Computed values

r2SCAN+rVV10 predicts that the reaction Ge-H* + HfCl4 → Ge-HfCl3* + HCl (ligand exchange on a hydrogen-ended surface) on H-saturated Ge(100)-(2×1) dimer surface, one H per dimer atom (1.28 nm² supercell) has a transition-state interatomic distance of the H–Cl bond made in the reaction of 1.41 Å, a transition-state interatomic distance of the Hf–Ge bond made in the reaction of 2.79 Å, a d(Ge–H) at the TS (bond cleaved) of 2.07 Å, a d(Hf–Cl) at the TS (bond cleaved) of 2.71 Å and a lower bound on the imaginary vibrational wavenumber of the transition state of 239 cm⁻¹.
r2SCAN+rVV10 predicts that the reaction Cl* + H* → HCl(g) (recombinative desorption; both atoms leave one Si atom) with both atoms from the first of two neighbouring top atoms that aren't dimerised (SiH-Cl and SiH-H) on Si(001)-2×1, otherwise covered with H, at −3.0% in-plane strain (2.22 nm² supercell) has a transition-state interatomic distance of the H–Cl bond made in the reaction of 1.50 Å, a d(Si–H) at the TS (bond cleaved) of 1.73 Å, a d(Si–Cl) at the TS (bond cleaved) of 2.86 Å and a lower bound on the imaginary vibrational wavenumber of the transition state of 261 cm⁻¹.